We ran TM on Zr2Ru3In (P4/mmm) and found that its density of states within about 0.2 eV of the Fermi energy is 0.399 states/eV per atom.
When InAl₃PSb₃ (R3m, rhombohedral) (-3% axial strain along [11-20] at fixed cross-section) is calculated with PET-OMAD-S+D3(BJ) (machine-learned potential), the lowest zone-centre optic mode frequency (negative when imaginary) is 34.34 cm^-1.
We ran r2SCAN+rVV10 on SnSb₄Te₇ (P-3m1, trigonal) and found that its volume per atom is 33 Å^3/atom.
We ran PET-OMat-S (machine-learned potential) on NiAs-type BaO (P6₃/mmc, hexagonal) (+2.4% axial strain along [1-100] at fixed cross-section) and found that its strain energy is 3.615 meV per atom and its uniaxial stress (+ tensile, − compressive) is 2.252 GPa.